First-principles data

Crystal; Space group; System; Functional; Result
HfO5Y2; Cmcm; (001) surface, slab thickness = 10.9 Å; DFT (PBE); "mean distance to the nearest neighbour 2.097 Å; distance between the film's outermost nuclei 8.945 Å; shortest distance between two atoms 1.964 Å"
CuAl4; I4/m; (001) surface, 5.9 Å film; DFT (PBEsol); "mean distance to the nearest neighbour 2.634 Å; distance between the film's outermost nuclei 4.239 Å; shortest distance between two atoms 2.539 Å"
AuPt; P-6m2; (11-20) surface, slab thickness = 5.6 Å; DFT (PBEsol); "mean distance to the nearest neighbour 2.609 Å; distance between the film's outermost nuclei 4.097 Å; shortest distance between two atoms 2.538 Å"
NiPtSn2; Pnnm; (010) surface, slab thickness = 3.5 Å; DFT (PBE); "mean distance to the nearest neighbour 2.595 Å; distance between the film's outermost nuclei 1.798 Å; shortest distance between two atoms 2.581 Å"
HfN2W; P-6m2; (11-20) surface, slab thickness = 4.4 Å; DFT (PBEsol); "mean distance to the nearest neighbour 2.087 Å; distance between the film's outermost nuclei 2.948 Å; shortest distance between two atoms 2.016 Å"
AgAuBa2Bi2; P-6m2; (11-20) surface, slab thickness = 7.5 Å; DFT (PBE); "mean distance to the nearest neighbour 3.034 Å; distance between the film's outermost nuclei 5.428 Å; shortest distance between two atoms 2.794 Å"
IrTe2; C2/m; (100) surface, slab thickness = 10.1 Å; DFT (PBE); "mean distance to the nearest neighbour 2.610 Å; distance between the film's outermost nuclei 8.527 Å; shortest distance between two atoms 2.555 Å"
theta-Al2O3; C2/m; (001) surface, 21.9 Å film; DFT (PBEsol); "mean distance to the nearest neighbour 1.786 Å; distance between the film's outermost nuclei 20.91 Å; shortest distance between two atoms 1.715 Å"
AlN2Sc; P-6m2; (11-20) surface, slab thickness = 7.0 Å; DFT-LDA; "mean distance to the nearest neighbour 1.945 Å; distance between the film's outermost nuclei 5.489 Å; shortest distance between two atoms 1.843 Å"
SeTaTe; R3m; 2D form, 2-layer stack; PBE+D3(BJ); "mean distance to the nearest neighbour 2.662 Å; height between the outermost atoms 10.06 Å; mean spacing of the layers 6.540 Å"
CoFePd; I4mm; (100) surface, slab thickness = 4.2 Å; DFT (PBE); "mean distance to the nearest neighbour 2.413 Å; distance between the film's outermost nuclei 3.407 Å; shortest distance between two atoms 2.272 Å"
Al2As5BIn2; Cm; (010) surface, slab thickness = 4.0 Å; DFT (PBEsol); "mean distance to the nearest neighbour 2.291 Å; distance between the film's outermost nuclei 3.333 Å; shortest distance between two atoms 1.998 Å"
MoP; P-6m2; (11-20) surface, slab thickness = 8.0 Å; DFT (PBEsol); "mean distance to the nearest neighbour 2.401 Å; distance between the film's outermost nuclei 6.670 Å; shortest distance between two atoms 2.370 Å"
orthorhombic tridymite (O2Si); C2221; (110) surface, slab thickness = 8.7 Å; DFT (PBEsol); "mean distance to the nearest neighbour 1.617 Å; distance between the film's outermost nuclei 5.433 Å; shortest distance between two atoms 1.589 Å"
OZn; -; (10-10) surface, slab thickness = 8.4 Å; DFT (PBEsol); "mean distance to the nearest neighbour 1.902 Å; distance between the film's outermost nuclei 6.596 Å; shortest distance between two atoms 1.846 Å"
CdSe; Fm-3m; (110) surface, 9.9 Å film; DFT (PBEsol); "mean distance to the nearest neighbour 2.726 Å; distance between the film's outermost nuclei 7.978 Å; shortest distance between two atoms 2.683 Å"
cubic CoSe2; Pa-3; (001) surface, 8.8 Å film; DFT (PBE); "mean distance to the nearest neighbour 2.379 Å; distance between the film's outermost nuclei 7.368 Å; shortest distance between two atoms 2.362 Å"
FK; Fm-3m; (110) surface, slab thickness = 3.8 Å; DFT (PBEsol); "mean distance to the nearest neighbour 2.456 Å; distance between the film's outermost nuclei 1.680 Å; shortest distance between two atoms 2.456 Å"
tetragonal MoSi2; -; (001) surface, slab thickness = 15.6 Å; DFT (PBEsol); "mean distance to the nearest neighbour 2.556 Å; distance between the film's outermost nuclei 14.13 Å; shortest distance between two atoms 2.500 Å"
B2 AlIr; Pm-3m; (110) surface, slab thickness = 8.5 Å; DFT (PBEsol); "mean distance to the nearest neighbour 2.539 Å; distance between the film's outermost nuclei 6.564 Å; shortest distance between two atoms 2.494 Å"
Li2SbNbO6; R-3; (11-20) surface, 7.8 Å film; DFT (PBE); "mean distance to the nearest neighbour 1.926 Å; distance between the film's outermost nuclei 7.109 Å; shortest distance between two atoms 1.771 Å"
Al6CoIr5; Cmmm; (010) surface, slab thickness = 12.7 Å; DFT (PBE); "mean distance to the nearest neighbour 2.528 Å; distance between the film's outermost nuclei 10.78 Å; shortest distance between two atoms 2.472 Å"
C2FSc3; P-3m1; (11-20) surface, slab thickness = 9.9 Å; DFT (PBEsol); "mean distance to the nearest neighbour 2.148 Å; distance between the film's outermost nuclei 8.040 Å; shortest distance between two atoms 2.065 Å"
PdNiSi2; Pmn21; (010) surface, 10.9 Å film; DFT (PBE); "mean distance to the nearest neighbour 2.352 Å; distance between the film's outermost nuclei 9.637 Å; shortest distance between two atoms 2.272 Å"